Simulation summary

Within py-sc-fermi, on r2SCAN's energies with HSE06's band edges, MgBa$_{2}$S$_{3}$ (Pnma) (put: donor, on: cation, density: saturated, kelvin: 300, level: hse06-edges) is found to have a common logarithm of the number of conduction electrons per cubic centimetre at 300 K of 18.5, a log10 of the dissolved n-type dopant concentration (atoms/cm³) of 20.1 and a depth of E$_{F}$ below the CBM at 300 K of 0.03 eV.